Crystal	Space group	Case	Functional	Remark	Result
β-Si₃N₄(0001) surface terminated with 6.0 NH₂ and 6.0 NH per nm²	-	band of the Hf-N stretch of NH2 bonded to Hf (one mode per cell) at the reacting site before the step N-HfCl2(NH2)* + NH3 → N-HfCl(NH2)2* + HCl (earlier: HfCl4 binds at N-H and loses Cl as HCl, then NH3 replaces the grafted group's Cl with NH2, releasing HCl), in-plane cell area of 1.5 nm²	PBEsol	such values missed their lab check in r2SCAN+rVV10; less sure, as it couples to atoms that were held	wave number (harmonic) 493 cm⁻¹
α-cristobalite SiO₂(101) surface with 4.9 single silanol groups per nm²	-	band of the bend of OH bonded to Si (mixed with the Si-O stretch of OH bonded to Si; motion of the slab's own bonds; 4 modes per cell) at the reacting site before the step La-O-H* + HfCl4 → La-O-HfCl3* + HCl (earlier: LaCp3 binds at O-H and loses Cp as CpH, then H2O replaces the grafted group's Cp with OH, releasing CpH (twice)), in-plane cell area of 1.6 nm²	r²SCAN+rVV10	such values missed their lab check in r2SCAN+rVV10; other bonds also changed, which the equation doesn't show	intensity-weighted centroid of the harmonic frequencies 955 cm⁻¹
adsorbate-free Si(001)-(2x1)	-	band of the wag of GeH2 bonded to Ge (mixed with the rock of GeH2 bonded to Ge; the lower in wavenumber of 2 such; one mode per cell) at the reacting site after the step Ge2H6(g) → Ge2H5* + H* (at the two atoms of one dimer (bare Ge and bare Ge)), in-plane cell area of 2.4 nm²	rev-vdW-DF2	the product may have lower forms	wave number (harmonic) 461 cm⁻¹
sphalerite ZnTe	-	H-H pair (Hᵢ–Hᵢ), charge 0, nearly D2d symmetry, local vibrational mode: the highest of 4, mainly a stretch of H-H	HSE06 at r²SCAN's lattice	-	ω_harm (64-site cell, 1 k-point) 4232 cm⁻¹
wurtzite GaN	P6₃mc	O interstitial defect (Oᵢ), charge -2, C3v symmetry, local vibrational mode: the 3rd highest of 3 found about its light atoms, degenerate, in a phonon gap	r²SCAN	its lab check passed, but had no case like this	wave number within the harmonic approximation 427 cm⁻¹; harmonic vibrational frequency with ¹⁸O substituted for ¹⁶O at the defect O atom 421 cm⁻¹
adsorbate-free Ir(111)	-	band of the Mo-O stretch of O bonded to Ir and Mo (one mode per cell) at the reacting site after the step MoOCl4 → MoOCl3* + Cl*, in-plane cell area of 1.0 nm²	r²SCAN+rVV10	such values missed their lab check in r2SCAN+rVV10; the product may have lower forms	wave number (harmonic) 774 cm⁻¹
wurtzite BeO	-	vacancy-H pair (V_O–Hᵢ), charge -1, Cs symmetry, local vibrational mode: the 2nd highest of 3	PBEsol at r²SCAN's lattice	-	wave number within the harmonic approximation 1667 cm⁻¹
adsorbate-free Mo(110)	-	band of the bend of CH bonded to two C and two Mo (the 3rd highest in wavenumber of 3 such; one mode per cell) at the reacting site after the step aniline → NHPh* + H* (aniline dissociates at a bond to H), in-plane cell area of 1.1 nm²	rev-vdW-DF2	such values missed their lab check in r2SCAN+rVV10; the product may have lower forms	wave number (harmonic) 806 cm⁻¹
Ru(0001) with 0.25 ML of O in hcp hollows, (2×2)	-	band of the Si-O stretch of O bonded to three Ru and Si (mixed with the symmetric Ru-O stretch of O bonded to three Ru and Si; one mode per cell) at the reacting site after the step SiMe3(NMe2) → SiMe3* + NMe2*, in-plane cell area of 1.0 nm²	rev-vdW-DF2	such values missed their lab check in r2SCAN+rVV10; the product may have lower forms	wave number (harmonic) 780 cm⁻¹
surface-hydroxylated α-Al₂O₃(1-102) with both non-bridging (4.1 nm⁻²) and bridging (4.1 nm⁻²) OH	-	loss peak (mostly the bend of OH bonded to three Al) in the infrared difference spectrum (after less before, reacting groups only, field normal to the surface, 20 cm-1 line width) of the step O-H* + SiMe3(NMe2) → O-SiMe3* + HNMe2, in-plane cell area of 1.2 nm²	r²SCAN+rVV10	such values missed their lab check in r2SCAN+rVV10; the product may have lower forms	wave number (harmonic) 1106 cm⁻¹
amorphous HfO₂ with 6.7 OH/nm²	-	gain peak (mostly the O-H stretch of hydrogen-bonded OH bonded to two Hf) in the infrared difference spectrum (after less before, reacting groups only, field normal to the surface, 20 cm-1 line width) of the step O-H* + SiMe3(NMe2) → O-SiMe3* + HNMe2, in-plane cell area of 1.2 nm²	r²SCAN+rVV10	such values missed their lab check in r2SCAN+rVV10; one small patch, and a learned potential made the glass; the product may have lower forms	wave number (harmonic) 3449 cm⁻¹
uncovered InAs(110)	-	band of the antisymmetric N-C stretch of CH3 bonded to N (one mode per cell) at the reacting site after the step SiMe3(NMe2) → SiMe3* + NMe2*, in-plane cell area of 1.6 nm²	rev-vdW-DF2	the product may have lower forms	wave number (harmonic) 1166 cm⁻¹
hexagonal La₂O₃	-	Al-N pair (Al_La–N_O), charge +4, at a 4-fold site of O, C1 symmetry, local vibrational mode: the 5th highest of 6	r²SCAN	its lab check passed, but had no case like this	wave number within the harmonic approximation 680 cm⁻¹
amorphous InGaZnO4 with 6.9 OH per nm²	-	band of the O-H stretch of OH bonded to Ga and In (one mode per cell) at the reacting site before the step O-H* + ZnEt2 → O-ZnEt* + C2H6, 1.2 nm² cell	r²SCAN+rVV10	such values missed their lab check in r2SCAN+rVV10; one small patch, and a learned potential made the glass	wave number (harmonic) 3804 cm⁻¹; 0→1 transition wavenumber (Morse oscillator estimate) 3618 cm⁻¹; ω_harm (D in place of H) 2770 cm⁻¹
4H-SiC	P6₃mc	Al-vacancy pair (Al_Si–V_C), 4H polytype, charge -1, Cs symmetry, local vibrational mode: the only one, mostly of atoms other than the defect's Al, in a phonon gap	PBEsol at r²SCAN's lattice	its lab check passed, but had no case like this; the ground state's spin is unsure	wave number within the harmonic approximation 686 cm⁻¹